With HSE06 (partly with r2SCAN force constants) + T-matrix and Boltzmann transport, we obtain for a H_C center in 3C-carborundum [F4̄3m, cubic] (q = +3, defect density 1×10²⁰ cm⁻³, without phonon-carrier scattering) (remark: the same calculation in r2SCAN missed its lab check on dopants that give free carriers; from a small supercell, whose images affect the defect strongly; rough, as an atom is too loosely held to be harmonic) a mean rate of pure mass-difference scattering of phonons by defects at 2 THz of 0.0096 ns⁻¹, a mean rate of pure mass-difference scattering of phonons by defects at 3 THz of 0.049 ns⁻¹, a mean rate of pure mass-difference scattering of phonons by defects at 4 THz of 0.15 ns⁻¹, a mean rate of pure mass-difference scattering of phonons by defects at 6 THz of 0.78 ns⁻¹, a mean rate of pure mass-difference scattering of phonons by defects at 8 THz of 2.9 ns⁻¹ and a mean rate of pure mass-difference scattering of phonons by defects at 12 THz of 6.4 ns⁻¹.